Simulation summary

Q: What does DFT-r2SCAN give for Nb on Hf's site near the interface of amorphous HfO2 on amorphous InGaZn4O7 (0.8 Å into the amorphous HfO2 from interface 1, at a site bonded to 5 O) (remark: one site in one model; shallow levels aren't counted; includes a wider rearrangement of the stack)?
A: The most stable charge state over the full E_F range of the a-InGaZn4O7 bandgap is 1 e.